DFT results

According to r2SCAN+rVV10, one Ru atom on a free-standing 1H-WS2 monolayer with an S tetravacancy, two adjacent sites vacant in both the top and bottom faces (at the saddle point for penetration through the sheet) (remark: the spin state depends on the k-mesh) has a Hirshfeld spin population of Ru, N↑ − N↓ of 0.52 μB and a net spin moment of 0 μB.